Simulation summary

formula, case, method, remark, "bulk energy difference ΔE, parent phase minus monoclinic (P21/c) phase [meV per cation]"
a free-standing (101) film of 8 cation layers cut from tetragonal (P42/nmc) HfO2, "indexed on a 3.6 × 3.6 × 5.2 Å cell, in-plane lattice relaxed, with areas as cut, bare", r2SCAN on r2SCAN+rVV10 geometries, not checked against measurements, 147.5
"antipolar o-Hf0.5Zr0.5O2 (011) film (Pbca, freestanding, 3 cation layers thick)", "indices in the a, b, c = 10.0, 5.2, 5.1 Å setting, Hf/Zr alternating plane by plane, adsorbate-free", r2SCAN+rVV10, not checked against measurements, 21.6
"substrate-free ZrO2 film 8 cation layers thick, cut parallel to the (100) plane of the tetragonal P42/nmc crystal", "(a, b, c) = (3.6, 3.6, 5.2) Å for indexing, 2:1 F-for-O exchange on both faces, 1 O replaced per face per 37 Å² cell", PBEsol on r2SCAN+rVV10 geometries, not checked against measurements, 78.7